Computed values

r2SCAN gives Zn3Mg3S2Se4 in P3m1, No. 156 (1 GPa) a volume of 22.9 Å³/atom. PBEsol predicts that ordered Ba0.25Ca0.75MgPH in I4mm, No. 107 has a volume of 18.0 Å³/atom. PBEsol predicts that CsPbCO3H in P-6m2, No. 187 (1.5 GPa) has a hole mass (harmonic mean over directions) of 0.145 m_e. PET-OMat-S (machine-learned potential) gives Sc5Ga3N8 in Cmmm (remark: without LO-TO splitting) a top optical phonon of 659 cm-1.